First-principles data

Task: estimate the PET-OMat-S (machine-learned potential) result for FeRh4Si2 (space group R-3m).
Answer: lowest q = 0 optical phonon frequency ν$_{opt}$ (minus sign if imaginary) 135.7 cm^-1